First-principles data

Formula; Space group; Theory; Remark; Mixing enthalpy with respect to R3m Ga4BAs5 and R3m Al4BAs5 [meV per atom]
Al3 As5 B1 Ga1; #160; PBE; doubtful: the cell and its end members may not have kept one structure; 4.861